DFT results

Ba₃Au (Cmcm), neutral missing Au atom, cell size N_atoms = 24 by GGA-PBEsol => D(E) averaged from about 0.4 eV below to about 0.4 eV above EF 1.300 states/eV per atom
HfTiSe₃Te (P2₁/m), neutral Te-on-Hf antisite, vs. pure elements, 24 atoms/cell by HSE06+D3(BJ) (remark: doubtful: it includes the strain energy of another functional's geometry) => ΔEf 4.49 eV
A-lanthanum oxide, vanadium at the La position, 1 in every 18 substituted by GGA-PBEsol => total spin moment per cell 2 Bohr magnetons
magnesium orthogermanate (Mg₂GeO₄) (Imma), Nb at the Ge position, 1 in every 4 substituted by r2SCAN+SOC => total spin moment per cell 0.994 Bohr magnetons, maximum spin magnetic moment on a single atom 0.747 Bohr magnetons, highest atom-resolved orbital moment mL in absolute value 0.020 Bohr magnetons
In5Ga3TeSe7 (Pm), neutral Se vacancy (site 3 of 7), 32-atom cell by vdW-DF2 => calculated maximum bandgap in the neighbourhood of the Fermi energy 0.406 eV, calculated energy gap between occupied and unoccupied states 0.406 eV
(101) NbV₄Mn₅ surface (P4/mmm), 11.3 Å slab by HSEsol => electron work function 3.95 eV
VWRu (P4/nmm) by MGGAC => D(E) averaged from about 0.2 eV below to about 0.2 eV above EF 0.604 states/eV per atom
Hf₂Ge (I4/mcm), Be at the Ge position, 25% Be doping by r2SCAN+SOC => D(E) averaged from about 0.4 eV below to about 0.4 eV above EF 0.700 states/eV per atom
CdClI (P21/m), sheet, 1 layer by r2SCAN+D3(BJ) => EA 3.33 eV
(001) GeSi₄ surface (I4₁/amd), 20.5 Å thick hydrogen-passivated film by GGA-PBEsol => EA 4.11 eV
2H-copper aluminum oxide, Tl at the Al position, 1 in every 18 substituted by GGA-PBEsol => calculated maximum bandgap in the neighbourhood of the Fermi energy 1.603 eV, calculated energy gap between occupied and unoccupied states 1.603 eV
Fr2TlAlF6 (Fm-3m), (110) surface, 9.6 Å film by r2SCAN+D3(BJ) => E_surf 0.42 J m-2
In₅N₂PAs₂ (R3m) by HSE06 hybrid DFT => calculated band gap Eg 0.00 eV
YbFe₂ (P6₃/mmc) by r2SCAN meta-GGA (remark: 4f moments left out) => D(E) averaged from about 0.4 eV below to about 0.4 eV above EF 0.944 states/eV per atom, spin polarisation near the Fermi level -60.96 %, maximum spin magnetic moment on a single atom 2.380 Bohr magnetons
(100) NbPt₂ surface (Immm), 5.6 Å slab by HSE06 hybrid DFT => D(E) averaged from about 0.2 eV below to about 0.2 eV above EF 0.676 states/eV per atom
MgInBr3 (Pnma), (001) surface, 7.6 Å film by GGA-PBEsol => E_surf 0.08 J m-2
(100) Ba₂Sr₃Pd surface (Immm), 8.8 Å slab by PET-OMAD-S (machine-learned potential) => E_surf 0.38 J m-2
TiNbCoSi₂ (C2/m) by r2SCAN meta-GGA => atomic volume 13.8 Å³ per atom
MgTe (R-3m), As substituting for Te, 1 in 14 by vdW-DF => calculated maximum bandgap in the neighbourhood of the Fermi energy 2.205 eV, calculated energy gap between occupied and unoccupied states 0.088 eV; vs experiment: undoped MgTe (phase not stated): band gap = 3.5 eV (approximate)
Ca₃CuIn₃Si₂ (P31m), neutral O interstitial, vs. pure elements, 27 atoms/cell by r2SCAN meta-GGA => ΔEf -3.62 eV
(100) perovskite EuCrO₃ surface, 8.1 Å slab by GGA-PBEsol (remark: not the ground state) => E_surf 1.28 J m-2
(010) ScAgTe₂O₈ surface (Cmmm), 7.1 Å slab by GGA-PBEsol => electron work function 5.93 eV
MoCo3Si3Ge (P1) by GGA-PBEsol => D(E) averaged from about 0.4 eV below to about 0.4 eV above EF 0.787 states/eV per atom, energy of mixing ΔE_mix (reference states: MoCo₃Si₄ and MoCo₃Ge₄, both in space group R3) 16.36 meV per atom
RuPt₄Pd (P4/mmm), neutral Pt-on-Ru antisite, vs. pure elements, 54 atoms/cell by r2SCAN meta-GGA => ΔEf 0.08 eV